Calculated properties

According to HSE06 on r²SCAN geometries, a Ga atom (neighbours O at 1.86, 1.89, 1.93, 1.96 and 2.00 Å; nearest metal Ga at 2.86 Å; 3.91 Å from the defect) at interstitial H (charge +1; as a hydroxyl; nearest metals Ga at 2.2 Å, Ga at 2.3 Å, Ga at 2.6 Å, Ga at 2.9 Å and Ga at 2.9 Å) in non-crystalline Ga2O3 (remark: such values missed their lab check; a learned potential made the glass; includes a lasting rearrangement of the glass) has a ⁷¹Ga quadrupolar coupling constant C_Q of -21.6 MHz and a ηQ of 0.76.
According to HSE06 on r²SCAN+rVV10 geometries, wurtzite Al0.75Sc0.25N doped with Ge (6.25% of cation sites), charge-compensated by cation vacancies (2.08% of cation sites) (stress-free, Al32Sc12Ge3N48 SQS supercell, one configuration) (remark: this method missed its lab check) has a calculated Eg (counting any defect levels) of 3.9 eV.
At the DD-PBE0 on r²SCAN+rVV10 cells level, silicon-rich hydrogenated amorphous silicon nitride (SiN:H) with 13% H (remark: the glass is a bond-switching model) shows a calculated bandgap including band-tail states of 4.03 eV.
At the scalar-relativistic r²SCAN level, an isolated neutral Be–Ag atom pair (different orbitals for different spins, lowest state found) shows a S² expectation value at an internuclear distance of 0.9 Å of 0.76, a S² expectation value at an internuclear distance of 1 Å of 0.76, a S² expectation value at an internuclear distance of 1.1 Å of 0.77, a S² expectation value at an internuclear distance of 1.2 Å of 0.77, a S² expectation value at an internuclear distance of 1.3 Å of 0.77 and a S² expectation value at an internuclear distance of 1.4 Å of 0.77.
At the RPBE//rev-vdW-DF2 level, the reaction Ni(iPr-amd)* → Ni(CH3CH(CH2)NC(CH3)NCH(CH3)CH3)* + H* on Al/Ni-terminated NiAl(110) (iPr-amd: N,N'-diisopropylacetamidinate) (remark: this method puts whole depositions too far uphill) shows a reaction energy relative to isolated adsorbed species, without coadsorbate interactions of 0.84 eV.
At the r²SCAN+rVV10 level, the reaction MoCl5 → MoCl4* + Cl* at a full inhibitor layer of ethanol (bound by EtOH + OH* → C2H5O* + H2O; 4.7 per nm²) on a-Ta2O5 with an OH site density of 4.7 sites/nm² (1.27 nm² supercell) (remark: an unconfirmed saddle; one patch of a glass that a learned potential made; the slab has a lower form) shows a partial charge of the reacting Ta atom at the transition state from Bader analysis of 3.00 e, a partial charge of the reacting O atom at the transition state from Bader analysis of -1.22 e, a partial charge of the reacting Mo atom at the transition state from Bader analysis of 2.19 e and a partial charge of the reacting Cl atom at the transition state from Bader analysis of -0.57 e.
At the HISS level, N on O's site in amorphous Ga-Zn oxide (Ga:Zn = 2:1) (at an O site originally bonded to Ga at 1.84 Å, Ga at 1.86 Å, Ga at 1.89 Å, Fermi level at the conduction band minimum, against ½N2 and ½O2) (remark: a learned potential made the glass; not checked against measurements, and a related check on crystals missed; a single hole may be bound too weakly; one site in one model) shows a ΔEf (charge 0) of 4.61 eV.
At the DFT (r2SCAN) level, a Ga atom (bonded to 4 O; 3.09 Å from the defect) at an O vacancy holding two H (charge +2; as one H on metal and a hydroxyl; the missing O was bonded to 2 Ga and 2 Zn; nearest metals Ga at 1.8 Å, Zn at 2.6 Å, Zn at 2.9 Å, Ga at 3.0 Å and Zn at 3.1 Å) in a-Ga-Zn-O (cation ratio Ga:Zn = 1:1) (remark: not checked against measurements; a learned potential made the glass; without the cell's charged background, about 0.2 eV higher per unit of positive charge; with the core hole its sign may differ) shows an initial-state chemical shift of the Ga 1s binding energy from its mean in the defect-free film of 0.23 eV and a Ga 1s binding energy shift without final-state effects, relative to the same atom in the absence of the defect of -0.08 eV.
According to r²SCAN with semicore states, an O atom (bonded to 4 Zn at 1.92 to 2.07 Å) in amorphous In-Ga-Zn oxide (In:Ga:Zn = 1:1:4) (defect-free, quenched sample 4) (remark: such values missed their lab check; a learned potential made the glass) has a C_Q(¹⁷O) of 1.22 MHz.
At the HSE06 on r²SCAN geometries level, a Ga atom (bonded to 4 O at 1.80 to 1.89 Å) in a-InGaZnO4 (cooling rate 3 K/ps) (quenched structure 5, no defects) (remark: such values missed their lab check; a learned potential made the glass) shows a ⁷¹Ga quadrupolar coupling constant C_Q of 17.1 MHz.
At the HSE06-D3(BJ)//r²SCAN+rVV10 level, the reaction H2(g) → H* + H* (dissociative adsorption) at the two atoms of one dimer (bare As and bare As) on adsorbate-free c(4×4)β GaAs(001) (dimer in the middle position of its block, in-plane cell area 1.28 nm²) (remark: not checked against measurements) shows a reactant adsorption energy (negative if bound) of -0.06 eV.
According to DFT (r2SCAN), P_Al substitutional defect at the coincidence-site interface of Al3Sc(111) and TiN(111), the latter N-terminated (one solute atom per 0.87 nm², with TiN strained -3.4% and -3.4% to fit a 1:4 surface-cell match at 0° rotation) (remark: this method missed its lab check; an idealized interface, with no sites tried inside the TiN; the conductor would break within itself first) has a change in Griffith work of interfacial separation per solute atom (Rice-Wang, negative if embrittling), solute on the Al3Sc fracture surface of -0.93 eV and a ΔW_sep (solute on the Al3Sc fracture surface) of -0.17 J/m².